| Compound | Space group | Case | Method | Remark | Relative energy vs. Cm ordering [meV/atom] |
|---|---|---|---|---|---|
| Y4N2STeSe | P-1 | P-1 order with 60% unlike pairs | M06-SX | doubtful: it includes the strain energy of another functional's geometry | 5.762 |
| triclinic ordered GaTeCl0.5Br0.5 | P-1, #2 | P-1 ordering, 100% unlike pairs | HSE06+D3(BJ) | doubtful: it includes the strain energy of another functional's geometry | -0.439 |
| monoclinic ordered SnS1.5Se0.5 | C2/m, #12 | - | rev-vdW-DF2 | doubtful: it relaxed to a cell whose proportions differ from the given one's by over 8% | -2.825 |
| K2CdGeSe3S | P2 | - | r2SCAN | - | 0.617 |
| triclinic ordered Al0.25In0.75Se | P1, #1 | P1 ordering, 50% unlike pairs | r2SCAN-L | doubtful: it includes the strain energy of another functional's geometry | -9.950 |
| triclinic Hf2NbVN4 | P-1, #2 | P-1 ordering, 60% unlike pairs | HSEsol | doubtful: it includes the strain energy of another functional's geometry | -3.382 |
| triclinic BaSrY2O5 | P-1, #2 | P-1 ordering, 0% unlike pairs | HSE06 | - | -3.159 |
| orthorhombic Ag2CdGeSSe3 | Amm2, #38 | - | PBEsol | - | 2.635 |
| monoclinic ordered NaBa0.5Sr0.5BO3 | C2/m, #12 | C2/m ordering, 60% unlike pairs | SCAN+rVV10 | doubtful: it includes the strain energy of another functional's geometry | -2.564 |
| monoclinic ordered Hf0.25Zr0.75Si2 | Pm, #6 | - | BEEF-vdW | doubtful: it includes the strain energy of another functional's geometry | 0.060 |
| Cu2HgPbS3Se | Cc | - | HSE06 | doubtful: it includes the strain energy of another functional's geometry | 15.26 |
| triclinic LuPd3Au | P1, #1 | P1 ordering, 44% unlike pairs | HSE06 | doubtful: it includes the strain energy of another functional's geometry | 6.378 |
| triclinic AgCd2AlSe4 | P1, #1 | P1 ordering, 58% unlike pairs | AM05 | doubtful: it includes the strain energy of another functional's geometry | -7.598 |
| CaMgAg3AuIn2 | R3m | R3m order with 17% unlike pairs | PBEsol | doubtful: the cells may differ in a second way, such as a distortion that only some of them made, so their differences needn't come from the stated change | -6.731 |
| triclinic Bi6Se4S2Te3 | P-1, #2 | - | GFN1-xTB (tight binding) | - | 0.774 |
| monoclinic MoWCoNi2Si4 | C2, #5 | C2 ordering, 100% unlike pairs | HSEsol+SOC | doubtful: it includes the strain energy of another functional's geometry | -1.678 |